DFT results

Calculations on monoclinic Tl3SbTeSe2 (space group Cm, #8) with evGW0 from r2SCAN yield a minimum vertical QP gap in eigenvalue-only self-consistent GW with fixed W (evGW0) of 1.66 eV.
Calculations on double perovskite K2LiScF6 with evGW0 from PBE yield a minimum vertical QP gap in eigenvalue-only self-consistent GW with fixed W (evGW0) of 12.43 eV.
Calculations on rhombohedral Na4BaP2 (space group R-3m, #166) with evGW0 from r2SCAN yield a minimum vertical QP gap in eigenvalue-only self-consistent GW with fixed W (evGW0) of 2.09 eV.
With evGW0 from PBE, we obtain for BaCa2Bi2 (space group P-3m1) a minimum vertical QP gap in eigenvalue-only self-consistent GW with fixed W (evGW0) of 1.97 eV.
Calculations on monoclinic ZrICl (space group C2/m, #12) with evGW0 from PBE yield a minimum vertical QP gap in eigenvalue-only self-consistent GW with fixed W (evGW0) of 1.09 eV.
Calculations on tetragonal NaMgSb (space group P4/nmm, #129) with evGW0 from r2SCAN yield a minimum vertical QP gap in eigenvalue-only self-consistent GW with fixed W (evGW0) of 2.28 eV.
With evGW0 from PBE, we obtain for antifluorite potassium monoxide (space group Fm-3m, #225) a minimum vertical QP gap in eigenvalue-only self-consistent GW with fixed W (evGW0) of 4.35 eV.
With evGW0 from r2SCAN, we obtain for monoclinic ScTi3N5 (space group Cm, #8) a minimum vertical QP gap in eigenvalue-only self-consistent GW with fixed W (evGW0) of 2.73 eV.
Calculations on trigonal Rb3LiBe2F8 (space group P-3m1, #164) with evGW0 from PBE yield a minimum vertical QP gap in eigenvalue-only self-consistent GW with fixed W (evGW0) of 12.35 eV.
With evGW0 from PBE, we obtain for wurtzite BeO (space group P63mc) a minimum vertical QP gap in eigenvalue-only self-consistent GW with fixed W (evGW0) of 11.22 eV. Experimentally, it has a band gap of 10.6 eV.
Calculations on rhombohedral InSiSe3 (space group R-3, #148) with evGW0 from r2SCAN yield a minimum vertical QP gap in eigenvalue-only self-consistent GW with fixed W (evGW0) of 2.39 eV.
Calculations on NaH2P3O6F6 (space group C2/c) with evGW0 from r2SCAN yield a minimum vertical QP gap in eigenvalue-only self-consistent GW with fixed W (evGW0) of 10.89 eV.
With evGW0 from r2SCAN, we obtain for triclinic Sr2Sc2(B2O5)(BO3)2 (space group P-1, #2) a minimum vertical QP gap in eigenvalue-only self-consistent GW with fixed W (evGW0) of 8.32 eV.
Calculations on monoclinic SiPN3 (space group P21, #4) with evGW0 from PBE yield a minimum vertical QP gap in eigenvalue-only self-consistent GW with fixed W (evGW0) of 6.86 eV.
With evGW0 from r2SCAN, we obtain for monoclinic potassium amide (space group P21/m, #11) a minimum vertical QP gap in eigenvalue-only self-consistent GW with fixed W (evGW0) of 5.43 eV.
With evGW0 from r2SCAN, we obtain for Li2Pt3S4 (space group Immm) a minimum vertical QP gap in eigenvalue-only self-consistent GW with fixed W (evGW0) of 1.94 eV.